Task: estimate the r2SCAN meta-GGA result for Bi2SiO5 (space group C2/c, #15).
Answer: calculated bandgap energy 3.04 eV

Q: What does HSE06 hybrid DFT give for TaOsSb (space group F-43m, #216)?
A: The calculated bandgap energy is 1.23 eV.

Q: What does DD-r2SCANH with spin-orbit coupling give for LiSbS2 (space group Pnma, #62)?
A: The calculated bandgap energy is 2.63 eV.

Task: estimate the r2SCAN meta-GGA result for BaPdAs2 (space group Cmcm, #63).
Answer: calculated bandgap energy 0.00 eV